Simulation summary

Formula  Theory  Remark  Standard deviation over samples of the transition level (+1/-1, between each charge's most stable site, counting only the hydride at -1) [eV]  Standard deviation over samples of the transition level (+1/-1, between each charge's most stable site) [eV]
H interstitial in 3:1:2 (In:W:Zn) amorphous In-W-Zn oxide  HSE06 (relaxed in HSE06)  a learned potential made the glass; not checked against measurements; the RPA puts such levels lower in energy; single trapped electrons weren't searched, and may be lower in hybrids  0.15  0.23